HSE06 hybrid DFT gives Cd$_3$Zn$_4$Se$_7$ in R3m, No. 160 (+2% (0001) biaxial strain) an out-of-plane strain normal to (0001) of -1.361 %.
r2SCAN meta-GGA predicts that LaNi$_3$Cu$_2$ in P6/mmm, No. 191 (-1.2% (0001) biaxial strain) has an out-of-plane strain normal to (0001) of 0.826 %.
r2SCAN meta-GGA gives Ba3Lu4O9 in R32 (+1% biaxial strain in the (0001) plane) an out-of-plane strain normal to (0001) of -0.495 %.
r2SCAN meta-GGA predicts that CsTiO$_6$Cl in P312, No. 149 (+1.2% (0001) biaxial strain) has an out-of-plane strain normal to (0001) of -0.592 %.
r2SCAN+D3(BJ) gives HfZrS$_3$Te in P3m1, No. 156 (-0.75% (0001) biaxial strain) an out-of-plane strain normal to (0001) of 0.339 %.
DFT (PBEsol) gives MgZnSe2 in R-3m (+2% biaxial strain in the (0001) plane) an out-of-plane strain normal to (0001) of -1.276 %.
DFT (PBEsol) predicts that CeCuGe in P6$_3$/mmc, No. 194 (+0.8% (0001) biaxial strain) has an out-of-plane strain normal to (0001) of -1.369 %.
r2SCAN+D3(BJ) predicts that HfZr$_2$S$_2$Se$_4$ in P3m1, No. 156 (+0.75% (0001) biaxial strain) has an out-of-plane strain normal to (0001) of -0.346 %.